1. W(110) with a terrace Cl density of 5.3 per nm², etch step *WOCl + *Cl → WOCl2(g) (the W is an adatom, and takes Cl from the terrace), lateral cell area of 1.13 nm²: r²SCAN+rVV10 tungsten-chlorine distance in the transition-state geometry, for the bond that forms 2.58 Å, W-Cl interatomic distance at the saddle point, shorter of two bonds the reaction breaks 3.30 Å, W-Cl distance at the transition state, a bond that the reaction breaks, longer of two 4.82 Å, lower bound on the imaginary frequency of the transition state 56 cm-1